DFT results

Calculations on GeSiO4 in P21/c with DFT-PBE yield a unit-cell parameter a of 5.170 Å, a b lattice parameter of 4.371 Å, a unit-cell parameter c of 5.170 Å, a density ρ of 5.139 g/cm³, a mean NN distance of 1.796 Å and a β angle of the conventional unit cell of 114.4 deg.

With DFT-PBEsol, we obtain for a 2D slab of zirconium molybdate (ZrMo2O8) a unit-cell parameter a of 5.894 Å, a mean NN distance of 1.783 Å and a height difference Δz between the highest and lowest atoms of 6.923 Å.

With rVV10, we obtain for GeSb2S4 in R3m, #160 a unit-cell parameter a of 3.926 Å, a unit-cell parameter c of 38.15 Å, a density ρ of 4.347 g/cm³, a mean NN distance of 2.690 Å, a shortest Ge nearest-neighbour distance of 2.557 Å and a longest center-to-vertex distance in the Ge coordination polyhedron of 2.557 Å.

With DFT-PBEsol, we obtain for TiZrSi2 in Pm, #6 a unit-cell parameter a of 5.137 Å, a b lattice parameter of 3.702 Å, a unit-cell parameter c of 13.43 Å, a density ρ of 5.077 g/cm³, a mean NN distance of 2.527 Å and a β angle of the conventional unit cell of 90.65 deg.

Calculations on In3NAs2 in Imm2, #44 ((001) biaxial strain, ε = +1%) with DFT-PBEsol yield a unit-cell parameter a of 4.060 Å, a b lattice parameter of 12.35 Å, a unit-cell parameter c of 5.576 Å, a density ρ of 6.040 g/cm³, a mean NN distance of 2.330 Å and a shortest As nearest-neighbour distance of 2.603 Å.

In experiments on V2O5 (orthorhombic, Pmmn) at ambient pressure, the density is 3.35 g/cm³ (theoretical density). With DFT-PBEsol, we obtain for V2O5 in Pbam (at 10 GPa) a unit-cell parameter a of 6.095 Å, a b lattice parameter of 7.124 Å, a unit-cell parameter c of 3.319 Å, a density ρ of 4.191 g/cm³, a mean NN distance of 1.708 Å and an average V-site bond length (6 nearest neighbors) of 1.892 Å.

In the lab, InVO4 (phase not stated) shows a density of 4.61 g/cm³ (crystalline phase). Calculations on InVO4 in Cmmm with DFT-PBEsol yield a unit-cell parameter a of 6.601 Å, a b lattice parameter of 6.831 Å, a unit-cell parameter c of 2.993 Å, a density ρ of 5.653 g/cm³ and a mean NN distance of 1.905 Å.

Calculations on Al2AgTi in P4/mmm, #123 (at 3 GPa) with DFT-PBE yield a unit-cell parameter a of 4.085 Å, a unit-cell parameter c of 3.797 Å, a density ρ of 5.495 g/cm³, a mean NN distance of 2.789 Å, a shortest Ti nearest-neighbour distance of 2.789 Å and a longest center-to-vertex distance in the Ti coordination polyhedron of 2.889 Å.